| formula | theory | remark | thermochemical threshold energy at 0 K [eV] |
|---|---|---|---|
| the gas-phase dissociative electron attachment e⁻ + MoO2Br2 → MoOBr2 + O⁻ | PBE0-D3(BJ)//ωB97X-D3(BJ) | not checked against measurements | 4.46 |
| gas-phase dissociative ionization e⁻ + GaH2(NEt2) → GaH(NEt2) + H⁺ + 2 e⁻ | B2GP-PLYP-D3(BJ)//ωB97X-D3(BJ) | not checked against measurements | 16.98 |
| gas-phase dissociative ionization e⁻ + HfI(NMe2)3 → HfI(NMe2)2⁺ + NMe2 + 2 e⁻ | r2SCAN-D4//ωB97X-D3(BJ) | not checked against measurements | 9.97 |
| gas-phase dissociative electron attachment e⁻ + HfCp2F → HfCp2⁻ + F | r2SCAN-D4//ωB97X-D3(BJ) | not checked against measurements | 6.46 |